* Si-site Ru at the (113) twin boundary in the C54 phase of TiSi₂, one impurity atom per 0.72 nm², a being the shortest cell edge and c the longest: DFT (r2SCAN) (remark: not checked against measurements) segregation energy at the most stable site, relative to a substitutional site in bulk TiSi₂ (negative = favorable segregation) -2.44 eV